DFT (PBEsol) predicts that Sn₂Ge₃C (P3m1) (biaxially strained by -1.2% in the (10-10) plane) has a frequency of the lowest Γ-point optical mode (negative values denote imaginary frequencies) of 39.69 cm^-1.